Crystal	Space group	System	Method	Remark	Result
N on O's site near the interface of amorphous SiO2 on amorphous InGaZnO4 (model 2)	-	3.5 Å into the amorphous InGaZnO4 from interface 1	HISS	one site in one model; the same calculation in HSE06 missed its lab check	+1/-1 CTL referenced to the VBM of amorphous InGaZnO4 1.68 eV
CuCl(110) slab	-	ligand transfer Cl* + H(Me2amd) → Me2amd* + HCl (Me2amd = N,N'-dimethylacetamidinate), which hands Me2amd to a top Cu atom (originally bonded to 3 Cl), 1.60 nm² slab cell	ωB97M-V//r²SCAN+rVV10	not checked against measurements; the whole slab distorted, so it may not be the real surface	initial-state adsorption energy E_ads (negative values indicate binding) -1.27 eV; reaction energy from the separated reactants to the adsorbed products, before desorption 0.29 eV; energy of the separated products relative to the separated reactants, in the most stable surface configuration found 0.25 eV
benzotriazole adsorbed on W(110), with half a layer of O in threefold hollows (2×1)	-	molecular adsorbate, areal density 0.88 nm⁻²	rev-vdW-DF2	-	minimum N-W distance between adsorbate N and surface W 2.09 Å
bare α-Al2O3 (0001) substrate	-	surface Al atom (bonded to 3 O, and to Cl of the adsorbate; 0.2 Å above the adsorbate-free surface's top heavy atom; one of 2 alike) beside intact adsorbed Si2Cl6, at a coverage of 0.73/nm²	r²SCAN on r²SCAN+rVV10 geometries	at best metastable, as a reacted form is lower	Bader effective charge of aluminum in the ground state 2.45 e; Bader charge on core-ionised Al, counting the hole's positive charge 2.88 e
SnBrI⁺ formation from gas-phase SnBr2I (e⁻ + SnBr2I → SnBrI⁺ + Br + 2e⁻)	-	-	B2GP-PLYP-D3(BJ)//ωB97X-D3(BJ)	not checked against measurements	thermodynamic energy threshold E_thr at 0 K 10.47 eV
gas-phase reaction Si(OMe)3(StBu) → Si(OMe)3(SH) + Me2C=CH2	-	-	PBE0-D3(BJ)	-	modulus of the imaginary harmonic frequency of the transition structure 800 cm⁻¹; d(C-H) of the breaking bond in the transition state 1.183 Å; d(S-C) of the breaking bond in the transition state 2.983 Å; transition-state S-H bond length (bond being formed) 2.055 Å
gas-phase reaction MnCp(vtms)(CO)2 → MnCp(vtms)(CO) + CO	-	vtms: vinyltrimethylsilane	a collision-limit estimate on ωB97M(2)//PBE0-D3(BJ)	not checked against measurements; the functionals disagree widely; far from the other functionals	log10 of the upper limit to the high-pressure-limit rate constant (s⁻¹) at 200 °C -9.7; log10 of the upper limit to the high-pressure-limit rate constant (s⁻¹) at 300 °C -4.7; log10 of the upper limit to the high-pressure-limit rate constant (s⁻¹) at 400 °C -1.2
wurtzite CdS	P63mc	interstitial Na, in the growth that favours it most, with chemical potentials relative to the elements of -1.24 eV for Na	r²SCAN+rVV10 with HSE06 band edges	a lower state may be missing; not checked against measurements	defect formation energy at the valence band maximum (q = +1) -1.30 eV; formation energy with the Fermi level at midgap -0.18 eV
amorphous oxide of In and Zn in the atomic ratio 1:5	-	Zn atom (neighbours O at 1.95, 1.98, 1.99 and 2.00 Å; nearest metal Zn at 2.77 Å; 3.06 Å from the defect) at interstitial H (charge 0; as H on metal; nearest metals Zn at 1.7 Å, Zn at 1.7 Å, Zn at 2.5 Å, Zn at 2.9 Å and Zn at 3.0 Å)	r2SCAN	a learned potential made the glass; the structure isn't a minimum in HSE06; this form is never the stable one in HSE06	s-orbital spin population in the atom's PAW sphere -0.001 electrons; p-orbital spin population in the atom's PAW sphere -0.002 electrons; net spin of d character in the atom's projector augmented-wave sphere 0.005 electrons
hydroxylated monoclinic HfO2(-111) surface (2.3 terminal OH/nm², 2.3 bridging OH/nm²)	-	surface Hf atom (bonded to 6 O, and to Cl of the adsorbate; 2.0 Å below the adsorbate-free surface's top heavy atom; one of 3 alike) beside the adsorbed product of the step O-H* + MoOCl4 → O-MoOCl3* + HCl, at a coverage of 0.76/nm²	r²SCAN ΔSCF on r²SCAN+rVV10 geometries	its lab check passed, but had no case like this; its calibration, in a metal, may not carry over; the product may have lower forms; less sure for a transition metal in a compound	Hf 4f7/2 XPS binding energy referred to the vacuum level of the surface before adsorption and calibrated to a single measured peak 21.56 eV
In–O bond cleavage in In(OH)2(H2O)-OIn(OH)2(H2O) (a cluster model of In2O3) by H2PO4⁻ in aqueous solution	-	1 M etchant, 3 more waters treated explicitly, bond from the metal to the incoming group forms first	LC-ωPBE-D3(BJ)/SMD//B3LYP-D4	this method missed its lab check; the change with temperature is unreliable; the metal has fewer neighbors than in many solids, so may react far more easily than its film; the metal may hold too few waters; ωB97M-V's barriers on metals are below measured ones; forms with a further bridge, which can be much lower, were left out	log10(k_Eyring/s⁻¹) per bond at 80 °C with 1 mol/L etchant 5.9; log10(k_Eyring/s⁻¹) per bond at 160 °C with 1 mol/L etchant 7.1
complex stacking fault on (1 1 1) with displacement vector 1/6[1 1 -2] in L12 Al3Lu	-	-	r2SCAN	-	radius of the largest sphere containing no nuclei 2.08 Å
4H polytype of SiC (P6₃mc) with phosphorus substituted for 6.25% of its silicon atoms (3.0×10²¹ dopants per cm³)	-	periodic neutral impurity centers of 3m symmetry, pseudo-cubic site with a first shell of 4 C, pristine r2SCAN lattice vectors, non-SOC calculation	HSE06 on r²SCAN geometries	not checked against measurements; another form is close in energy, and other methods may prefer it	zone-folding-corrected Fermi velocity ratio v_F(doped)/v_F(undoped band) 1.02; unfolded spectral weight at the Fermi level 86 %; site-projected band weight on P (Fermi surface) 16 %; percentage contribution of the replaced atom to the undoped band at the Fermi level 4.6 %
the gas-phase reaction Ru(C2H5)Cp(CO) + Si(OOH)(OSiH3)3 → RuH(OOSi(OSiH3)3)(C2H5)Cp(CO)	-	second reactant: a molecular model of a hydroperoxide; surface modeled: silica	transition-state theory with Eckart tunneling on PBE0-D3(BJ)//ωB97X-D3(BJ)	not checked against measurements	log₁₀ of the rate coefficient in cm³ molecule⁻¹ s⁻¹ at 100 °C in the high-pressure limit -24.1; log₁₀ of the rate coefficient in cm³ molecule⁻¹ s⁻¹ at 200 °C in the high-pressure limit -22.7; log₁₀ of the rate coefficient in cm³ molecule⁻¹ s⁻¹ at 300 °C in the high-pressure limit -21.7; log₁₀ of the rate coefficient in cm³ molecule⁻¹ s⁻¹ at 400 °C in the high-pressure limit -21.0
Mo native oxide, modeled as a-MoO3 with 4.1 OH/nm²	-	reaction O-[C6H11]* + MoCl5 → O-MoCl4* + [C6H11]Cl at a full inhibitor layer of 3-hexyne (bound by hexyne + H* → C6H11*; 2.7 per nm²), less one molecule per cell,, in-plane cell area 1.46 nm²	rev-vdW-DF2//r²SCAN+rVV10	not checked against measurements; one patch of a glass that a learned potential made	reaction energy to the fully separated products, referenced to the separated reactants 0.32 eV
H-elimination step cyclo[C(CH2CH3)CH2CH2CH2CH2]* → cyclo[C(CH2CH3)CH2CH2CH2CH]* + H* on a CoAl(110) slab with Al/Co termination	-	-	rev-vdW-DF2	not checked against measurements	surface reaction energy ΔE, each adsorbate in its own cell -0.97 eV